First-principles data

Calculations on silver orthoborate (space group R-3c) with DFT (r2SCAN) yield an elastic constant (C11) of 159 GPa, an elastic constant (C12) of 116 GPa, an elastic constant (C13) of 83.2 GPa, an elastic constant (C33) of 63.8 GPa, an elastic constant (C44) of 13.9 GPa and an elastic constant (C14) of -13.5 GPa. With GW (G0W0@r2SCAN), we obtain for Mg2HgSe3 (space group Cc) a calculated least direct gap of 2.69 eV, a quasiparticle weight at valence top of 0.77, a quasiparticle weight at conduction bottom of 0.80, a calculated band gap with spin-orbit coupling of 2.60 eV and a calculated least direct gap with spin-orbit coupling of 2.60 eV. Calculations on Cs2CuCl3 (space group C2/c) with r2SCAN+rVV10 yield an electron mass (along b) of 0.40 m_e, an electron mass (at 2° from [101]) of 0.41 m_e and an electron mass (at 10° from [10−1]) of 0.48 m_e. With DFT (r2SCAN), we obtain for Y3AuO (space group Cmcm) an interband ε2 (3 eV) of 5.7 and an interband ε2 (5 eV) of 5.3. Calculations on SrCaPdCu (space group Amm2) with DFT (r2SCAN) yield a colour CIELAB (L*) of 79, a colour CIELAB (a*) of 1, a colour CIELAB (b*) of 11 and a colour CIELAB (C*) of 11. Calculations on BaHfS3 (space group C2/m) with r2SCAN+rVV10 yield a mean Bader basin volume (Ba) of 27.2 Å³, a mean Bader basin volume (Hf) of 11.9 Å³ and a mean Bader basin volume (S) of 29.0 Å³. Calculations on Tl2NbCl6 (space group I4/mmm) with r2SCAN+rVV10 yield a mean Bader basin volume (Tl) of 30.0 Å³, a mean Bader basin volume (Nb) of 11.8 Å³ and a mean Bader basin volume (Cl) of 27.6 Å³. With DFT (r2SCAN), we obtain for Ni3In (space group Pm-3m) a field gradient Vzz (Ni) of -0.70 ×10²¹ V/m², a field gradient's asymmetry (Ni) of 0.00, a quadrupole coupling size (Ni) of 2.74 MHz, a highest NQR line (Ni) of 1.37 MHz and a field gradient Vzz (In) of 0.00 ×10²¹ V/m². With r2SCAN+rVV10, we obtain for Gd2TeSe2 (space group Immm) a net moment of 0.00 μB per atom. With r2SCAN+U, we obtain for KEuMnO3 (space group Cmcm) a distance to the next valence band of its spin of 0.00 eV. With r2SCAN+rVV10, we obtain for RbLuCdSe3 (space group Cmcm) a quadrupole coupling size (Lu) of 959 MHz, a highest NQR line (Lu) of 204 MHz, a field gradient Vzz (Cd) of -6.90 ×10²¹ V/m² and a field gradient's asymmetry (Cd) of 0.22. Calculations on Fe2InI8 (space group Cm) with r2SCAN+U+rVV10 yield a largest spin moment within a sphere of 3.79 μB. Calculations on MnSbO2At (space group P21/m) with r2SCAN+rVV10 yield a hole mass (along b) of 0.31 m_e and a hole mass (along a) of 1.5 m_e. Calculations on Tl3NdBi2S6 (space group C2/m) with r2SCAN+rVV10 yield a mean electron mass of 0.26 electron masses. With DFT (r2SCAN), we obtain for InTa2S6 (space group P-3m1) a unscreened plasma energy of free electrons of 1.44 eV, a least unscreened plasma energy over polarisations of 1.20 eV, a lowest plasmon of 19.95 eV, a sunlight absorbed by an opaque piece of 64 %, a daylight through a 10 nm film of 38 % and a width of hyperbolic range of 0.00 eV. With DFT (r2SCAN), we obtain for Mg5In4Sn (space group P4/mmm) a mean Bader basin volume (Mg) of 8.2 Å³, a mean Bader basin volume (In) of 37.4 Å³ and a mean Bader basin volume (Sn) of 37.9 Å³. Calculations on Ti4NbN (space group C2/c) with DFT (r2SCAN) yield an elastic constant (C44) of 94.2 GPa, an elastic constant (C55) of 24.3 GPa, an elastic constant (C66) of 55.7 GPa, an elastic constant (C15) of 5.4 GPa, an elastic constant (C25) of -1.3 GPa and an elastic constant (C35) of -20.1 GPa. Calculations on TKPP (space group P63/mmc) with r2SCAN shifted to the HSE06 gap yield a refractive index at long wavelengths of 1.50, an electronic permittivity of 2.25, a refractive index at 589 nm of 1.51, a birefringence at long wavelengths of 0.002, a birefringence at 589 nm of 0.002 and a Abbe number of 74. Experimentally, K4P2O7 (phase not stated) has a refractive index of 1.495 (at 589 nm, in the basal plane). Calculations on Ca2MgPd3Ga4 (space group P-4m2) with DFT (r2SCAN) yield a resistivity times mean free path along worst axis of 25.7 ×10⁻¹⁶ Ω m². With r2SCAN+rVV10 shifted to the HSE06 gap, we obtain for C6H16Ag2Cl4N2 (space group P21/c) a refractive index at 589 nm (at 10° from a) of 1.73, a refractive index at 589 nm (along b) of 1.76 and a refractive index at 589 nm (at 19° from c) of 1.76. Calculations on C12H8IN3 (space group P-1) with r2SCAN+rVV10 yield an electron density of states mass of 5.8 m_e, an effective density of conduction states at 300 K of 3.5e+20 per cm³, a distance to the next conduction band of 0.06 eV, a hole mass of 8.5 m_e, a hole density of states mass of 8.7 m_e and an effective density of valence states at 300 K of 6.4e+20 per cm³. With r2SCAN+rVV10, we obtain for C24H48N2O2 (space group P-1) a volume of 7.3 Å³ per atom. With DFT (r2SCAN), we obtain for Sc2RuGa8 (space group P4/mmm) a mean interband ε2 from 800 to 2500 nm of 41. Calculations on Ba2Au2SbAs (space group P-6m2) with r2SCAN+rVV10 yield a quadrupole coupling size (Sb) of 289 MHz, a highest NQR line (Sb) of 86.6 MHz, a field gradient Vzz (As) of -21.0 ×10²¹ V/m², a field gradient's asymmetry (As) of 0.00, a quadrupole coupling size (As) of 158 MHz and a highest NQR line (As) of 78.9 MHz.